Simulation summary

## a-Si$_{3}$N$_{4}$ (NH$_{2}$ areal density = 4.3 nm⁻², NH areal density = 4.3 nm⁻²), etch step (*N)2SiF2 + HF(g) → (*N)SiF3 + *NH (HF breaking the Si-N back bond, with a neighbouring group of the surface as the proton's relay; once the site has reacted with 1 HF), central Si with r(Si–F) = 1.59, 1.61 Å and r(Si–N) = 1.73, 1.75 Å before reaction, scissile bond 1.73 Å, A$_{cell}$ = 1.16 nm²
r2SCAN+rVV10 results
remark: its edge-sharing tetrahedra may be unusually reactive; one patch of a glass that a learned potential made; one site of one small amorphous model; the product has a lower form; the surface is metastable, as it has a lower form
Δμ$_{z}$ per cell (surface with adsorbed products − initial surface, z pointing out of the surface): -0.01 e Å

## H-terminated Si(111) (one H per surface Si atom), etch step (*Si)SiH2(OH) + H2O(g) → *SiH + SiH2(OH)2(g) (H2O breaking the last Si-Si back bond), cell area 1.15 nm²
r2SCAN+rVV10 results
dipole change Δμ per cell along the outward surface normal (TS minus starting surface): 0.40 e Å
Hirshfeld charge on the reacting O atom at the transition state: -0.12 e
Hirshfeld charge on the reacting H atom at the transition state: 0.12 e
change in supercell dipole along the outward surface normal, from the pre-reaction surface to the post-reaction surface free of gaseous products: 0.12 e Å